Compound & Space group & System & Method & Result \\
\hline
δ-Al3Ni2 & P-3m1 & +2.25% shear strain between [1-100] and [0001] & rSCAN & density of states within about 0.2 eV of the Fermi level 0.241 states/eV per atom \\
TiZrCN & R3m & - & HSE06 & density of states within about 0.2 eV of the Fermi level 0.240 states/eV per atom; mean Fermi velocity 8.147 10⁵ m/s \\